DFT results

| Formula | Symmetry | Case | Theory | Remark | Result |
|---|---|---|---|---|---|
| pristine Ru(0001) | - | band of the bend of CH bonded to two C and Ru (mixed with the C-C stretch of CH bonded to two C and Ru; the highest in wavenumber of 6 such; 2 modes per cell) at the reacting site after the step RuCp2 → C10H9Ru* + H* (RuCp2 dissociates at a C-H bond of a ring), 1.0 nm² cell | rev-vdW-DF2 | such values missed their lab check in r2SCAN+rVV10; the product may have lower forms | intensity-weighted mean harmonic frequency 1397 1/cm |
| GaAs | - | N_As–Te_As center, charge +1, Cs symmetry, local vibrational mode: the 3rd highest of 3 | HSE06 at r2SCAN's lattice | - | vibrational wavenumber in the harmonic approximation using a cell with 64 sites and a single k point 443 1/cm |
| Hf | #194 | vacancy-mediated Mn diffusion, on Hf's site, paired with a vacancy of Hf | r²SCAN | - | transition-state manganese magnetic moment 3.98 Bohr magnetons; saddle-point relaxation volume -11.6 Å^3; shortest Mn–Hf separation in the transition-state geometry 2.66 angstrom |
| Cr segregated at the Σ5 (210)[001] symmetric tilt grain boundary in bcc Mo | - | one solute atom per 0.89 nm² | GGA-PBEsol | the same calculation in r2SCAN missed its lab check | solute binding energy at the most stable site relative to a substitutional site in bulk Mo, negative if bound -0.50 eV |